DFT results

| Crystal | Symmetry | System | Functional | Remark | Computed bandgap energy [eV] | expt. |
|---|---|---|---|---|---|---|
| SnSe3 | P4/nmm, #129 | - | DFT-PBEsol | doubtful: it relaxed to a cell whose proportions differ from the given one's by over 8% | 0.00 | - |
| Sn4Ta4TeSe3 | I4mm | +2% biaxial strain in the (001) plane, other dimensions held | r2SCAN+D3(BJ) | - | 0.00 | - |
| Pb3Sn2Si3 | Amm2, #38 | +0.75% equibiaxial strain in (001) | DFT-PBEsol | - | 0.00 | - |
| AuAgLa2O4 | P-1, #2 | ε = +2% along [010], all other strain components zero | DFT-HSE06 | - | 3.05 | - |
| PbBa2TeO6 | C2/m, #12 | - | DD-r2SCANH | - | 3.82 | - |
| RhIrV3 | Cmmm, #65 | - | optPBE-vdW | - | 0.00 | - |
| ZnSr3 | P4/mmm, #123 | +3% biaxial strain in (001), no Poisson relaxation | vdW-DF2 | - | 0.00 | - |
| BaKP | F-43m, #216 | +1.2% equibiaxial strain in (110) | AK13 | - | 3.24 | - |
| TaW5 | C2/m | - | vdW-DF3-opt2 | - | 0.00 | - |
| Hg4CdZnS2Se4 | Cm, #8 | +1.5% equibiaxial strain in (100) | DFT-HSE06 | - | 0.60 | - |
| SnAg2PbS4 | I222, #23 | initial structure: I222 (form 1) | DFT-HSE06 | - | 1.38 | - |
| Al4Ru5Nb | P4/mmm, #123 | under 3 GPa pressure | MS-B86bl | - | 0.00 | - |
| W2SSe3 | P3m1, #156 | - | r2SCAN+rVV10 | - | 1.07 | - |
| Zr5SSe9 | P3m1 | - | HSEsol | - | 0.91 | - |
| C10H6F6N2O2 | P-1, #2 | - | DFT (LDA) | - | 2.98 | - |
| Cs2TeBr6 | Fm-3m, #225 | constrained to the Cs2TeI6 lattice | DD-r2SCANH | - | 4.35 | - |
| Mo3Ta | Immm, #71 | under uniaxial strain of +2% in the [001] direction | DFT-r2SCAN | - | 0.00 | - |
| NbScY2O7 | Cmcm, #63 | - | DFT-HSE06 | - | 4.31 | - |
| ZnBe4Se5 | I-4m2, #119 | - | SCAN0 | - | 4.40 | - |
| AlCu2Pd | P4/mmm, #123 | - | DFT (LDA) | - | 0.00 | - |
| ZnS | P63mc | +3% biaxial strain in the (0001) plane | HSE06@PBE | - | 2.92 | unstrained ZnS (phase not stated): band gap 3.66 eV (300 K, direct) |
| AlSc3N4 | R-3m, #166 | - | mBJ | - | 1.21 | - |
| Al3Ga3N4P2 | P3m1, #156 | - | revTPSS | - | 0.00 | - |
| MgHCl | P63/mmc, #194 | +1.5% equibiaxial strain in (11-20) | B3LYP | - | 4.61 | - |
| spinel ZnGa2O4 | Fd-3m | +1% biaxial strain in the (001) plane | M08-HX | - | 7.91 | - |
| PS2 | C2/m, #12 | constrained to the AsS2 lattice | HSE06+D3 | - | 1.37 | - |
| Sn2Al4NiY | R-3m, #166 | - | DFT-HSE06 | - | 0.00 | - |
| HgAg2SiSTe3 | Cm, #8 | - | PBEsol+U | - | 0.30 | - |
| SnLa2Br2 | R-3m, #166 | +2% equibiaxial strain in (0001) | HSE06+D3 | - | 0.69 | - |
| AgGe2As3 | Cc, #9 | - | HSEsol | - | 0.00 | - |
| MoTiTa2Si4 | Pmm2, #25 | ε = +1% along [010], all other strain components zero | HISS | - | 0.00 | - |
| GeSe2 | I-42d, #122 | - | HISS | - | 3.00 | GeSe2 (amorphous): optical gap 2.2 eV (optical absorption) |